LiMg2NS (P4/mmm)
functional: HSE06
onset of strong absorption (10 per μm): 4.079 eV
reflectance at 589 nm: 16.52 %
refractive index at 589 nm: 2.370
extinction coefficient at 589 nm: 0.000
refractive index at 193 nm: 2.823
extinction coefficient at 193 nm: 1.592

YBiO2F2 (P-4m2)
functional: PBEsol
onset of strong absorption (10 per μm): 3.865 eV
reflectance at 589 nm: 15.85 %
refractive index at 589 nm: 2.323
extinction coefficient at 589 nm: 0.000
refractive index at 193 nm: 1.890
extinction coefficient at 193 nm: 1.560